DFT results

SevenNet-0 (machine-learned potential) predicts that Sr₃SeTe₂(1 0 0) (space group Immm) (9.1 Å film) has a surface energy of 0.52 J/m2. DFT (r2SCAN) predicts that ordered Sn₀.₅Ge₀.₅Se₂(1 0 1) (space group P4̄2c) (15.1 Å film) has an electron affinity χ of 4.79 eV. PET-MAD-S 1.6 (machine-learned potential) gives the point defect Mo(Ta) (q = 0) (next to 8 W) in Ta₃W₃Mo₂ (space group P1̄) (32-atom cell, from the pure elements) a formation enthalpy of 0.14 eV. HISS predicts that the (100) surface of MgAgZn2 (space group I-4m2) (8.2 Å film) has a WF of 3.94 eV. hybrid DFT (HSE06) gives Zn₂Cr₃AlSe₈ (space group R3̄m) a formation energy from the elements of -0.92 eV/atom. DFT (r2SCAN) gives a (101̄0)-oriented slab of Zr₃O (about 8 Å thick, with S for the outermost O) a density of states within about 0.2 eV of the Fermi energy of 0.578 states/eV per atom. TASK gives BaLa₄(1 0 1) (space group I4/mmm) (7.3 Å film) a density of states within about 0.2 eV of the Fermi energy of 1.378 states/eV per atom. hybrid DFT (HSE06) gives 4H-silicon carbide a theoretical largest energy gap near the Fermi level of 3.148 eV and a theoretical gap between the highest occupied and lowest unoccupied levels of 3.148 eV. Experiment gives it a band gap of 3.23 eV (4H, approximate). DFT (r2SCAN) gives the point defect Cᵢ (q = 0) in Ti₃GeN (space group Cmcm) (30-atom cell) a displacement d_max of the most displaced host atom of 0.427 Å. hybrid DFT (HSE06) predicts that the (010) surface of LaCu2F6 (space group C2/m) (6.1 Å film) has an electron affinity χ of 4.74 eV. optPBE-vdW predicts that the point defect Ge(Al) (q = 0) in Y₃PtAl₃Ge₂ (space group P6̄2m) (27-atom cell) has a density of states within about 0.4 eV of the Fermi energy of 0.404 states/eV per atom. HSE06+SOC predicts that the point defect Si(Bi) (q = 0) in a sheet of SiBiTe₃ (30-atom cell) has an ionisation energy of 5.13 eV. DFT (r2SCAN) predicts that the point defect In(Sn) (site 2 of 4) in ordered Sn₀.₅Ge₀.₀₆₂₅Si₀.₄₃₇₅ (space group P4̄) (1 in 16) has a substitution energy of 0.17 eV. DFT (PBEsol) predicts that a (112̄0)-oriented slab of LaCrAs₂ (about 8 Å thick (on the ordered crystal's own axes)) has a net spin moment of 0.72 μB per atom. TM gives ytterbium(II) bromide(0 1 0) (space group Pbcn) (8.1 Å film) (remark: 4f levels left out) an electron affinity χ of 2.81 eV. MS-PBEl predicts that BaMgBiH(112̄0) (space group P3m1) (7.2 Å film) has a theoretical minimum direct band gap of 1.535 eV. WC gives Pt substituting for Y in CrB-type YSi (space group Cmcm) (6.25% Pt) a density of states within about 0.4 eV of the Fermi energy of 0.546 states/eV per atom. DFT-LDA predicts that Sr₂AlGeP (space group P2₁/m) (remark: doubtful: it includes the strain energy of another functional's geometry) has a formation energy from the elements of -0.81 eV/atom. HISS predicts that NaBiHf₂O₆ (space group C2/m) has a theoretical largest energy gap near the Fermi level of 4.807 eV and a theoretical gap between the highest occupied and lowest unoccupied levels of 4.807 eV. EAM (force field) gives Ag₅Au₃ (space group Pmm2) a Voigt–Reuss–Hill shear modulus of 31.71 GPa, a Hill-averaged Young's modulus of 87.11 GPa, a maximum phonon frequency at Γ (simulation cell) of 169.3 cm-1, a Poisson's ratio from the Hill-averaged bulk and shear moduli of 0.374, a longitudinal sound speed in the polycrystalline material of 3.367 km s⁻¹ and a transverse elastic wave velocity in the polycrystal of 1.512 km s⁻¹. DFT (PBEsol) predicts that Hf₂CoSn(0 1 0) (space group P2₁/m) (5.4 Å film) has a WF of 4.16 eV. DFT (r2SCAN) gives TlIn₂WO₃F₃ (space group R3) a strong optical absorption onset E_onset at 10 μm⁻¹ of 2.818 eV, a reflectivity at 589 nm of 19.22 %, a real part of the complex refractive index at 589 nm of 2.561, an absorption index k at 589 nm of 0.000, a real part of the complex refractive index at 193 nm of 1.901 and an absorption index k at 193 nm of 0.951. r²SCAN+D3(BJ) gives a 2D sheet of NpSeO₅ (space group P2₁/m) (1 layer) a net spin moment of 0.14 μB per atom. hybrid DFT (HSE06) gives the point defect As(S) (5-fold site) in yttrium sulfide (space group Pnma) (8.33% As) a theoretical largest energy gap near the Fermi level of 0.517 eV, a theoretical gap between the highest occupied and lowest unoccupied levels of 0.517 eV, a net spin magnetic moment per cell of 1 μ_B and a maximum local spin moment of 0.481 μ_B. Experiment gives undoped Y2S3 (monoclinic, P21/m) a band gap of 2.58 eV.